We ran r2SCAN with spin–orbit coupling on Fe3TaTi2 (P4/mmm) and found that its m_orb(Ti) for M ∥ a is -0.018 μB.